Computed values

r2SCAN meta-GGA gives monoclinic Sr7Os4O19 (space group C2/m, No. 12) a strontium 4d density of states at the Fermi energy per eV per strontium atom of 0.039, an osmium 5d density of states at the Fermi energy per eV per osmium atom of 0.95 and an oxygen 2p density of states at the Fermi energy per eV per oxygen atom of 0.21.